First-principles data

Formula  Symmetry  System  observed  Method  Remark  EA [eV]
Zr2HfSeS5  -  free-standing 2D crystal  -  HSE06  -  4.97
hexagonal Mg2PCl  P-6m2  (11-20)-oriented surface, 6.7 Å thick film  -  PBE  -  3.25
beta-Si3N4  -  (0001)-oriented surface, 5.8 Å thick film  Si3N4 (amorphous): electron affinity = 2 eV  PBEsol+D3(BJ)  -  3.88
InSb  -  thin (110)-oriented layer, thickness ≈ 9 Å  -  HSE06@PBE  -  3.56
rhombohedral ordered LiTa0.5Nb0.5O3  R-3  (11-20)-oriented surface, 7.8 Å thick film  -  WC  doubtful: the cell's symmetry or starting geometry may have kept it from a lower structure  4.28
monoclinic Cu3InO2  P2  (100)-oriented surface, 4.6 Å thick film  -  PBEsol  -  3.59
ordered In0.5Al0.5Se0.5Te0.5  -  free-standing 2D crystal  -  WC  doubtful  4.38
rhombohedral InScO3  R3c  (11-20)-oriented surface, 8.1 Å thick film  -  vdW-DF  -  4.47
shcherbinaite (V2O5)  -  (010)-oriented surface, 17.3 Å thick film  V2O5 (Pmmn): electron affinity = 6.46 eV  PBE+U  -  4.98
stishovite (SiO2)  P42/mnm  (100) surface, 6.4 Å film  SiO2 (amorphous): electron affinity = 0.9 eV (300 K, approximate)  PBE+D3  -  4.10
monoclinic ordered H2Cd0.5Zn0.5O2  P2/m  free-standing 2D crystal, 1 ML  -  LDA  -  2.10
TiPdSi2  Pmc21  (010) surface, 4.8 Å film  -  PBEsol  -  4.57
zinc-blende CdO  -  (110)-oriented surface, 5.5 Å thick film  -  optB88-vdW  -  5.02
CrOBr  -  free-standing 2D crystal  -  r²SCAN  -  4.68
tetragonal Bi2O2Se  I4/mmm  (101)-oriented surface, 11.1 Å thick film  -  HSE06@PBE  -  3.00
trigonal ordered Cd0.5Hg0.5S0.5Se0.5  P3m1  (11-20)-oriented surface, 8.6 Å thick film  -  vdW-DF-cx  -  4.46